DFT results

- amorphous SiO2 with 4.1 OH per nm², isopropoxodimethylaluminium adsorbed on a full inhibitor layer of (dimethylamino)trimethylsilane (bound by SiMe3(NMe2) + H* → SiC3H9* + C2H7N; 2.8 per nm²), less one molecule per cell,, 1.45 nm² cell, gas at 10 Pa: transition-state theory on r2SCAN+rVV10 (remark: not checked against measurements; one patch of a glass that a learned potential made; the slab has a lower form; with estimated vibrations) log10 of the equilibrium fractional coverage by the intact molecule at 250 °C, ignoring reactions -5.2